| crystal | symmetry | functional | optical absorption per unit volume of a small spherical particle in water between 400 and 700 nm [μm²/μm³] | optical absorption per unit volume of a small spherical particle in water between 700 and 1350 nm [μm²/μm³] |
|---|---|---|---|---|
| α-Al3Dy | - | DFT-r2SCAN | 10 | 4.0 |
| CuPt2Ni5 | I4/mmm | DFT-r2SCAN | 15 | 3.0 |